Computed values

Bi3RuFe2O9 (space group P-3m1); SevenNet-l3i5 (machine-learned potential); mean atomic volume: 12.8 Å^3/atom
tetragonal MgBeSnPbP4 (space group I-4); DFT-r2SCAN; a: 5.630 Å; length of lattice vector c: 11.56 Å; density ρ: 4.380 g/cc; nearest-neighbor distance averaged over all atoms: 2.343 Å
rhombohedral Ga4BP5 (space group R3m), under an applied pressure of 6 GPa; RS-DDH; calculated minimum direct band gap: 1.418 eV
trigonal In2Al2NAs3 (space group P3m1); DFT-r2SCAN; reflectance (589 nm): 29.05 %; real refractive index (589 nm): 3.303; optical extinction coefficient at a wavelength of 589 nm: 0.328; real refractive index (193 nm): 1.536; optical extinction coefficient at a wavelength of 193 nm: 2.544
cubic Ba4SO3 (space group P-43m); B1WC; mean atomic volume: 28.3 Å^3/atom
rhombohedral MgCd2Hg2S5 (space group R3m); PET-OMat-S+D3(BJ) (machine-learned potential); bulk modulus K: 57 GPa
NaBaTiBiO6 (space group F-43m), on the lattice of NaSrTiBiO6; DFT-HSE06; nearest-neighbor distance averaged over all atoms: 2.126 Å; average Ba-site bond length (12 nearest neighbors): 2.824 Å
tetragonal TiMnAg6 (space group P4/mmm), with the lattice vectors of TiMnPd6; DFT-PBEsol; electronic DOS in a window of about ±0.2 eV centered on the Fermi energy: 0.868 states/eV per atom; electron spin polarization in an energy window around EF: -20.47 %; largest atomic spin magnetic moment: 3.878 Bohr magnetons
MnFe5Ga4 (space group P4/mmm), +2.25% shear strain between [100] and [001]; OFR2; magnetization M: 0.48 μ_B/atom
cubic NbPt2 (space group Fd-3m); PET-OMat-S (machine-learned potential); polycrystalline P-wave velocity: 4.827 km s⁻¹; transverse elastic wave velocity in the polycrystal: 2.536 km s⁻¹; θD^el: 329.5 K
cubic NbV4Co (space group F-43m); PBEsol+DMFT; largest long-lived d-shell local moment in the paramagnetic state: 0.452 Bohr magnetons; largest instantaneous d-shell magnetic moment: 1.882 Bohr magnetons; mass enhancement m*/m: 1.383
rhombohedral Mg2Zn5S7 (space group R3m); DFT-PBEsol; heat of formation: -0.99 eV per atom